Simulation summary

CdI2-type HfTe2, under uniaxial strain of +0.8% in the [11-20] direction; r2SCAN+D3(BJ); density of states within about 0.2 eV of the Fermi level: 0.152 states/eV per atom; mean Fermi velocity: 3.520 10⁵ m/s; energy relative to the unstrained cell: 0.423 meV/atom; uniaxial stress, positive in tension: 0.595 GPa
SnWSSe3 [Pm]; MS-B86bl; density of states within about 0.2 eV of the Fermi level: 0.245 states/eV per atom
SmOF [P4/nmm]; PBEsol+SOC; density of states within about 0.2 eV of the Fermi level: 2.523 states/eV per atom; largest spin moment on one atom: 4.957 μB; largest orbital moment on one atom, in size: 2.018 μB
PdNi3B2 [Fmm2, No. 42], under uniaxial strain of -1% in the [100] direction; BEEF-vdW; density of states within about 0.2 eV of the Fermi level: 0.608 states/eV per atom; energy relative to the unstrained cell: 0.751 meV/atom; uniaxial stress, positive in tension: -2.227 GPa
TaTi2S2Se4 [P3m1]; LDA; density of states within about 0.2 eV of the Fermi level: 0.485 states/eV per atom
Cd4PbTe5 [R-3m, No. 166], at 1.5 GPa; PBEsol (remark: doubtful); density of states within about 0.2 eV of the Fermi level: 0.298 states/eV per atom
ZrMo2Se4Te2 [Cm, No. 8]; rVV10; density of states within about 0.2 eV of the Fermi level: 0.538 states/eV per atom
NiPt6In [P4/mmm, No. 123]; WC; density of states within about 0.2 eV of the Fermi level: 1.294 states/eV per atom
Ir2PtNi [Cmcm, No. 63]; WC (remark: doubtful: the average over energy may be far from the value at the Fermi level itself, and can even change the other way); density of states within about 0.2 eV of the Fermi level: 1.384 states/eV per atom
Ag2IrBr6 [R-3, No. 148]; BEEF-vdW; density of states within about 0.2 eV of the Fermi level: 1.174 states/eV per atom
Zr2Co6B [Fm-3m, No. 225]; r²SCAN; density of states within about 0.2 eV of the Fermi level: 0.324 states/eV per atom; spin polarisation near the Fermi level: -81.74 %; largest spin moment on one atom: 0.735 μB
CaFeIrGe2 [I-4m2, No. 119], (100)-plane biaxial strain: +1.5%; vdW-DF2; density of states within about 0.2 eV of the Fermi level: 0.847 states/eV per atom; spin polarisation near the Fermi level: -52.66 %; largest spin moment on one atom: 1.764 μB
Tl2Se [P-3m1, No. 164]; HSE06; density of states within about 0.2 eV of the Fermi level: 0.026 states/eV per atom
Pd2CuGa [P4/mmm, No. 123]; mBEEF; density of states within about 0.2 eV of the Fermi level: 0.182 states/eV per atom; mean Fermi velocity: 6.512 10⁵ m/s
Ti2Pd7 [C2/m], on the lattice of Ti2Ni7; PBEsol; density of states within about 0.2 eV of the Fermi level: 0.686 states/eV per atom
TiPt3Cu2 [Cmmm]; LDA; density of states within about 0.2 eV of the Fermi level: 0.372 states/eV per atom
Sr4PdAg3 [R-3m, No. 166]; r2SCAN+rVV10; density of states within about 0.2 eV of the Fermi level: 0.667 states/eV per atom
Ta4Pt5Pd [P4/mmm, No. 123], constrained to the V4Pt5Pd lattice; LDA; density of states within about 0.2 eV of the Fermi level: 0.567 states/eV per atom
FeCo3 [P63/mmc, No. 194]; r²SCAN; density of states within about 0.2 eV of the Fermi level: 1.074 states/eV per atom; spin polarisation near the Fermi level: -77.05 %; largest spin moment on one atom: 2.952 μB
WAlO4 [Cmmm, No. 65], (001)-plane biaxial strain: -0.75%; optB88-vdW; density of states within about 0.2 eV of the Fermi level: 0.193 states/eV per atom
Sr2FeTaO6 [P4/mmm, No. 123], (001)-plane biaxial strain: +3%; r2SCAN+SOC; density of states within about 0.2 eV of the Fermi level: 0.103 states/eV per atom; largest spin moment on one atom: 4.108 μB; largest orbital moment on one atom, in size: 0.023 μB
CaCuO2 [Cmmm], +0.5% uniaxial strain along [001]; vdW-DF-cx; density of states within about 0.2 eV of the Fermi level: 0.266 states/eV per atom
TaPd [P4/nmm]; LDA+SOC; density of states within about 0.2 eV of the Fermi level: 0.602 states/eV per atom; mean Fermi velocity: 4.190 10⁵ m/s
Ta2MoS5Se [Cm], +3% shear strain between [100] and [010]; LDA; density of states within about 0.2 eV of the Fermi level: 0.619 states/eV per atom
HfZr4N5 [I4/mmm, No. 139]; r²SCAN; density of states within about 0.2 eV of the Fermi level: 0.317 states/eV per atom
Mo2RhPt [Cmmm, No. 65], +4.5% shear deformation between [100] and [010]; LDA; density of states within about 0.2 eV of the Fermi level: 0.737 states/eV per atom; mean Fermi velocity: 4.651 10⁵ m/s; energy relative to the unstrained cell: 19.48 meV/atom; shear stress: 9.633 GPa
Zr2C [P-3m1, No. 164]; HSE06; density of states within about 0.2 eV of the Fermi level: 0.414 states/eV per atom; mean Fermi velocity: 4.391 10⁵ m/s
RhPd3 [Pmmn, No. 59]; MS-B86bl; density of states within about 0.2 eV of the Fermi level: 2.161 states/eV per atom; largest spin moment on one atom: 0.001 μB
V5Al2C3 [R-3m, No. 166], +1.5% shear deformation between [1-100] and [11-20]; PBEsol; density of states within about 0.2 eV of the Fermi level: 0.505 states/eV per atom; energy relative to the unstrained cell: 1.170 meV/atom; shear stress: 2.295 GPa
USiS [P4/nmm, No. 129], +2.4% biaxial strain in (001), no Poisson relaxation; PBEsol+SOC; density of states within about 0.2 eV of the Fermi level: 1.679 states/eV per atom; largest spin moment on one atom: 1.301 μB; largest orbital moment on one atom, in size: 1.723 μB
Zr2Zn3Al3 [Pmmm, No. 47], +1.5% biaxial strain in (100), no Poisson relaxation; GAM; density of states within about 0.2 eV of the Fermi level: 0.321 states/eV per atom; energy relative to the unstrained cell: 5.398 meV/atom; mean in-plane stress, positive in tension: 3.727 GPa
NaS8 [Cm, No. 8], at 1.5 GPa; OFR2; density of states within about 0.2 eV of the Fermi level: 0.248 states/eV per atom